{"compound": "gaseous LaMe3⁻", "system": "doublet, anion of: trimethyllanthanum", "method": "ωB97X-D3(BJ)", "Hirshfeld charge on the La atom [e]": 0.26, "Hirshfeld charge on each methyl ligand [e]": -0.42, "Hirshfeld spin population on the La atom": 0.92, "Hirshfeld spin population on each methyl ligand": 0.03}
{"compound": "gaseous La(OMe)2⁻", "system": "singlet, anion of: dimethoxolanthanum", "method": "ωB97X-D3(BJ)", "Hirshfeld charge on the La atom [e]": -0.14, "Hirshfeld charge on each methoxo ligand [e]": -0.43}
{"compound": "gaseous LaH(NHMe)2⁻", "system": "doublet, anion of: hydridobis(methylamido)lanthanum", "method": "ωB97X-D3(BJ)", "Hirshfeld charge on the La atom [e]": 0.09, "Hirshfeld charge on the lone H on the central La [e]": -0.33, "Hirshfeld charge on each methylamido ligand [e]": -0.38, "Hirshfeld spin population on the La atom": 0.93, "Hirshfeld spin population on the lone H on the central La": 0.01, "Hirshfeld spin population on each methylamido ligand": 0.03}
{"compound": "gaseous LaI2", "system": "name: lanthanum diiodide", "method": "ωB97X-D3(BJ)", "Hirshfeld charge on the La atom [e]": 0.51, "Hirshfeld charge on each I atom [e]": -0.26, "Hirshfeld spin population on the La atom": 0.95, "Hirshfeld spin population on each I atom": 0.03}
{"compound": "gaseous LaCl3(OH2)⁻", "system": "doublet, anion of: aquatrichlorolanthanum", "method": "ωB97X-D3(BJ)", "Hirshfeld charge on the La atom [e]": 0.21, "least positive Hirshfeld charge on one Cl atom [e]": -0.43, "most positive Hirshfeld charge on one Cl atom [e]": -0.41, "Hirshfeld charge on the aqua ligand [e]": 0.05, "Hirshfeld spin population on the La atom": 0.94, "lowest Hirshfeld spin population on one Cl atom": 0.01}
{"compound": "gaseous La(OMe)3⁻", "system": "doublet, anion of: trimethoxolanthanum", "method": "ωB97X-D3(BJ)", "Hirshfeld charge on the La atom [e]": 0.31, "Hirshfeld charge on each methoxo ligand [e]": -0.44, "Hirshfeld spin population on the La atom": 0.95, "Hirshfeld spin population on each methoxo ligand": 0.02}
{"compound": "gaseous LaMe3", "system": "name: trimethyllanthanum", "method": "ωB97X-D3(BJ)", "Hirshfeld charge on the La atom [e]": 0.97, "Hirshfeld charge on each methyl ligand [e]": -0.32}
{"compound": "gaseous LaCl3(AsH3)", "system": "name: (arsine)trichlorolanthanum", "method": "ωB97X-D3(BJ)", "Hirshfeld charge on the La atom [e]": 0.75, "Hirshfeld charge on each Cl atom [e]": -0.34, "Hirshfeld charge on the arsine ligand [e]": 0.27}
{"compound": "gaseous LaOCl⁻", "system": "doublet, anion of: chlorooxolanthanum", "method": "ωB97X-D3(BJ)", "Hirshfeld charge on the La atom [e]": 0.14, "Hirshfeld charge on the O atom [e]": -0.67, "Hirshfeld charge on the Cl atom [e]": -0.47, "Hirshfeld spin population on the La atom": 0.99, "Hirshfeld spin population on the O atom": 0.00, "Hirshfeld spin population on the Cl atom": 0.01}